DFT results

(NH₂ + H)/Si(100)-(2×1) (1 NH₂ and 1 H per dimer, all NH₂ on the same side of the row), bis(ethylcyclopentadienyl)ruthenium adsorbed on a full inhibitor layer of butanethiol (bound by BuSH + NH2* → C4H9S* + NH3; 3.4 per nm²), 1.18 nm² slab cell, gas phase at 10 Pa by transition-state theory on rev-vdW-DF2//r2SCAN+rVV10 (remark: not checked against measurements; with estimated vibrations) -> log10(equilibrium coverage) of the molecularly adsorbed species at 250 °C, as a fraction of sites and with reactions neglected -9.2
Ru(0001) (clean surface), TaCl5 adsorbed on a full inhibitor layer of butanethiol (bound by BuSH → C4H9S* + ½ H2; 5.7 per nm²), 1.57 nm² slab cell, gas phase at 10 Pa by transition-state theory on r2SCAN+rVV10 (remark: not checked against measurements; with estimated vibrations) -> log10(equilibrium coverage) of the molecularly adsorbed species at 400 °C, as a fraction of sites and with reactions neglected -8.8
amorphous HfO2 with 6.7 OH per nm², Hf(NO3)4 adsorbed on a full inhibitor layer of (dimethylamino)trimethylsilane (bound by SiMe3(NMe2) + H* → SiC3H9* + C2H7N; 2.5 per nm²), less one molecule per cell,, 1.19 nm² cell, gas at 10 Pa by transition-state theory on optB88-vdW//r2SCAN+rVV10 (remark: not checked against measurements; one patch of a glass that a learned potential made; with estimated vibrations) -> log10(equilibrium coverage) of the molecularly adsorbed species at 250 °C, as a fraction of sites and with reactions neglected 0.0
Cu(111) (clean surface), (tert-butylimido)tris(dimethylamido)tantalum adsorbed, 1.48 nm² slab cell, gas phase at 10 Pa by transition-state theory on r2SCAN+rVV10 -> log10(equilibrium coverage) of the molecularly adsorbed species at 250 °C, as a fraction of sites and with reactions neglected -0.3
bare TiN(100), SiH3(NSi2H6) adsorbed on a full inhibitor layer of butanethiol (bound by BuSH → C4H9S* + ½ H2; 5.6 per nm²), 1.78 nm² cell, gas at 10 Pa by transition-state theory on rev-vdW-DF2//r2SCAN+rVV10 (remark: not checked against measurements; the reference layer relaxed to a lower form; with estimated vibrations) -> log10(equilibrium coverage) of the molecularly adsorbed species at 250 °C, as a fraction of sites and with reactions neglected -9.9
native oxide of tungsten, modeled as amorphous WO₃ with 4.1 OH per nm², MoCl5 adsorbed on a full inhibitor layer of trimethoxy(propyl)silane (bound by Si(nPr)(OMe)3 + H* → SiC5H13O2* + CH4O; 2.0 per nm²), less one molecule per cell,, 1.46 nm² slab cell, gas phase at 10 Pa by transition-state theory on rev-vdW-DF2//r2SCAN+rVV10 (remark: not checked against measurements; one patch of a glass that a learned potential made; with estimated vibrations) -> log10(equilibrium coverage) of the molecularly adsorbed species at 400 °C, as a fraction of sites and with reactions neglected -7.5
bare Co(0001), bis(ethylcyclopentadienyl)ruthenium adsorbed on a full inhibitor layer of acetic acid (bound by AcOH → C2H3O2* + ½ H2; 6.8 per nm²), less one molecule per cell,, 1.47 nm² cell, gas at 10 Pa by transition-state theory on r2SCAN+rVV10 (remark: not checked against measurements; with estimated vibrations) -> log10(equilibrium coverage) of the molecularly adsorbed species at 250 °C, as a fraction of sites and with reactions neglected -10.2
non-crystalline SiO₂ with 4.1 surface OH groups per square nanometer, SiH2I2 adsorbed on a full inhibitor layer of (dimethylamino)trimethylsilane (bound by SiMe3(NMe2) + H* → SiC3H9* + C2H7N; 2.8 per nm²), 1.45 nm² slab cell, gas phase at 10 Pa by transition-state theory on optB88-vdW//r2SCAN+rVV10 (remark: not checked against measurements; one patch of a glass that a learned potential made; the slab has a lower form; with estimated vibrations) -> log10(equilibrium coverage) of the molecularly adsorbed species at 400 °C, as a fraction of sites and with reactions neglected -9.6
W(110) (clean surface), Mo(C6H6)2 adsorbed on a full inhibitor layer of aniline (bound by aniline → C6H6N* + ½ H2; 2.7 per nm²), 1.48 nm² slab cell, gas phase at 10 Pa by transition-state theory on rev-vdW-DF2//r2SCAN+rVV10 (remark: not checked against measurements; a structure isn't fully relaxed; with estimated vibrations) -> log10(equilibrium coverage) of the molecularly adsorbed species at 250 °C, as a fraction of sites and with reactions neglected -6.9
non-crystalline Ta₂O₅ with 4.7 surface OH groups per square nanometer, H2O adsorbed on a full inhibitor layer of ethanol (bound by EtOH + OH* → C2H5O* + H2O; 4.7 per nm²), 1.27 nm² slab cell, gas phase at 10 Pa by transition-state theory on rev-vdW-DF2//r2SCAN+rVV10 (remark: r2SCAN+rVV10 missed its lab check on layers' densities and losses; one patch of a glass that a learned potential made; the slab has a lower form) -> log10(equilibrium coverage) of the molecularly adsorbed species at 250 °C, as a fraction of sites and with reactions neglected -7.0
amorphous Al2O3 with 7.2 OH per nm², MoO2Cl2 adsorbed on a full inhibitor layer of pinacolborane (bound by HBpin + H* → BC6H12O2* + H2; 2.7 per nm²), less one molecule per cell,, 1.11 nm² cell, gas at 10 Pa by transition-state theory on ωB97M-V//r2SCAN+rVV10 (remark: not checked against measurements; one patch of a glass that a learned potential made; the slab has a lower form; with estimated vibrations) -> log10(equilibrium coverage) of the molecularly adsorbed species at 400 °C, as a fraction of sites and with reactions neglected -2.5
Mo(110) (clean surface), MoCl5 adsorbed on a full inhibitor layer of pinacolborane (bound by HBpin → BC6H12O2* + ½ H2; 2.6 per nm²), 1.54 nm² slab cell, gas phase at 10 Pa by transition-state theory on rev-vdW-DF2//r2SCAN+rVV10 (remark: not checked against measurements; each molecule is taken to wait as the bound ion; the adsorbed precursor is ionized, so this holds only at about one per cell; with estimated vibrations) -> log10(equilibrium coverage) of the molecularly adsorbed species at 400 °C, as a fraction of sites and with reactions neglected -0.3
θ-TaN(0001) slab with a complete layer of NH sitting where the next N atoms would be, Mo(CO)6 adsorbed, 0.89 nm² slab cell, gas phase at 10 Pa by transition-state theory on optB88-vdW//r2SCAN+rVV10 (remark: not checked against measurements; its electronic state is in doubt) -> log10(equilibrium coverage) of the molecularly adsorbed species at 250 °C, as a fraction of sites and with reactions neglected -8.4
amorphous-like RuO₂ layer on Ru(0001) with 3.8 surface OH per nm² (modelling Ru's native oxide), H2O adsorbed on a full inhibitor layer of aniline (bound by aniline + OH* → C6H6N* + H2O; 3.8 per nm²), 1.57 nm² slab cell, gas phase at 10 Pa by transition-state theory on rev-vdW-DF2//r2SCAN+rVV10 (remark: r2SCAN+rVV10 missed its lab check on layers' densities and losses; its electronic state is in doubt; one patch of a glass that a learned potential made) -> log10(equilibrium coverage) of the molecularly adsorbed species at 250 °C, as a fraction of sites and with reactions neglected -3.4
amorphous Si₃N₄ with 4.3 NH₂ and 4.3 NH per 100 Å² of surface, H2O adsorbed on a full inhibitor layer of octylphosphonic acid (bound by OctPO3H2 + NH2* → PC8H18O3* + NH3; 4.3 per nm²), 1.16 nm² slab cell, gas phase at 10 Pa by transition-state theory on optB88-vdW//r2SCAN+rVV10 (remark: r2SCAN+rVV10 missed its lab check on layers' densities and losses; one patch of a glass that a learned potential made; the slab has a lower form) -> log10(equilibrium coverage) of the molecularly adsorbed species at 250 °C, as a fraction of sites and with reactions neglected -11.8
bare Ir(111), HfCl4 adsorbed on a full inhibitor layer of aniline (bound by aniline → aniline*; 1.3 per nm²), 1.59 nm² cell, gas at 10 Pa by transition-state theory on rev-vdW-DF2//r2SCAN+rVV10 (remark: not checked against measurements; with estimated vibrations) -> log10(equilibrium coverage) of the molecularly adsorbed species at 250 °C, as a fraction of sites and with reactions neglected 0.0
Si₀.₅Ge₀.₅(100):OH,H with OH on Si and H on Ge in each dimer, alternating sides along the row, RuO4 adsorbed, 1.22 nm² slab cell, gas phase at 10 Pa by transition-state theory on optB88-vdW//r2SCAN+rVV10 (remark: not checked against measurements; a lower, reacted state exists; an electron probably moves on adsorption; one random arrangement of the alloy) -> log10(equilibrium coverage) of the molecularly adsorbed species at 250 °C, as a fraction of sites and with reactions neglected -3.8